First-principles data

hexagonal Co₁₂PdRu₃ [P6̄m2, hexagonal] / LDA / calculated band gap: 0.00 eV
tetragonal ordered BaSe₀.₅Te₀.₅ [P4/nmm, tetragonal] / DD-PBE0 / calculated band gap: 2.50 eV
tetragonal NbCo₃Si₂ [P4/mmm, tetragonal] / PBEsol / calculated band gap: 0.00 eV
hexagonal La2O2S [P-3m1], +3% biaxial strain in the (0001) plane / r2SCAN / calculated band gap: 3.44 eV